Calculated properties

V₅Co (010) surface (space group Cmmm), 18.3 Å thick layer by HISS -> density of states within about 0.2 eV of the Fermi level 0.597 states/eV per atom
MgYPt₂Si₂ (112̄0) surface (space group P3̄m1), 8.4 Å thick layer by v2-sregTM -> density of states within about 0.2 eV of the Fermi level 0.563 states/eV per atom
Ru₄FeGa₅ (101) surface (space group P4/mmm), 11.7 Å thick layer by DFT (PBEsol) -> density of states within about 0.2 eV of the Fermi level 0.835 states/eV per atom, spin polarisation near the Fermi level -7.27 %, largest spin moment on one atom 2.103 μB
Ba₂TaS₂Se₂ (001) surface (space group I4/mmm), 16.1 Å thick layer by r2SCAN+SOC -> density of states within about 0.2 eV of the Fermi level 0.462 states/eV per atom
La₃InGe (space group Fmmm) by r2SCAN+D3(BJ)-ATM -> density of states within about 0.2 eV of the Fermi level 0.727 states/eV per atom
ScCo₆Ge₆ (101̄1) surface (space group P6/mmm), 11.3 Å thick layer by HISS -> density of states within about 0.2 eV of the Fermi level 0.304 states/eV per atom
Zr₃NbN₃ (010) surface (space group Cmcm), 9.0 Å thick layer by WC -> density of states within about 0.2 eV of the Fermi level 0.557 states/eV per atom
Ba3Ga2 (space group C2/c), (110) surface, 12.3 Å film by rev-vdW-DF2 -> density of states within about 0.2 eV of the Fermi level 0.859 states/eV per atom
Mg₅Ga₄Al₄ (110) surface (space group I4/m), 7.7 Å thick layer by HSE06 hybrid DFT (remark: doubtful) -> density of states within about 0.2 eV of the Fermi level 0.291 states/eV per atom
Co4PdNi (space group P-6m2), (11-20) surface, 7.6 Å film by HSE06 hybrid DFT -> density of states within about 0.2 eV of the Fermi level 0.225 states/eV per atom, spin polarisation near the Fermi level -0.76 %, largest spin moment on one atom 2.198 μB
WRu₃ (100) surface (space group I4/mmm), 3.8 Å thick layer by HSE06 hybrid DFT -> density of states within about 0.2 eV of the Fermi level 0.805 states/eV per atom
Y2Ir3Ga (space group P63/mmc), (10-10) surface, 14.2 Å film by GAM -> density of states within about 0.2 eV of the Fermi level 0.634 states/eV per atom